First-principles data

V$_{2}$(OH)$_{2}$C (space group C2/m)
functional: r2SCAN+D4
cell volume per atom: 8.1 Å3/atom

B$_{4}$BaHN$_{5}$ (space group P2$_{1}$/c)
functional: r2SCAN meta-GGA
bulk modulus B: 50 GPa

hexagonal Mg2Ni (space group P6222), interstitial H
functional: r2SCAN meta-GGA
binding energy of an extra hydrogen atom to the host lattice: 0.38 eV
lattice volume expansion due to a single hydrogen interstitial: 4.6 Å^3
net cell magnetic moment change ΔM for one added H atom: 0.00 Bohr magnetons

GeO$_{6}$Pb$_{2}$ (space group P4$_{2}$/mnm)
functional: r2SCAN meta-GGA
volumetric mass density: 8.71 g/cm³
energy above the lowest-energy combination of other phases: 62 meV atom⁻¹
energy of cohesion: 4.15 eV atom⁻¹

RuTcV$_{6}$(116) (space group I4/mmm)
functional: r2SCAN meta-GGA
specific surface energy: 3.24 J m-2

HfLa$_{2}$SeTe$_{4}$ (space group Pnma)
functional: r2SCAN+rVV10
shear elastic modulus: 27 GPa
Young's modulus of elasticity: 70 GPa

B$_{3}$GaMgTi (space group P-3m1)
functional: r2SCAN meta-GGA
magnetic moment: 0.00 μ_B/atom

HfNbSb (space group I4/mmm)
functional: r2SCAN meta-GGA
magnetic moment: 0.00 μ_B/atom

CsMo6O16F5 (space group C2)
functional: HSE06+D3
calculated electronic band gap: 3.85 eV

Hf$_{2}$Li$_{2}$MgN$_{4}$ (space group Pm)
functional: r2SCAN meta-GGA
E$_{form}$: -1.41 eV atom⁻¹

Si$_{8}$Ta$_{5}$ (space group P4/mbm)
functional: r2SCAN meta-GGA
magnetic moment: 0.00 μ_B/atom

CuNi$_{3}$Zn$_{4}$(301) (space group P4/mmm), no spin
functional: r2SCAN meta-GGA
E$_{vac}$ − E$_{F}$: 4.53 eV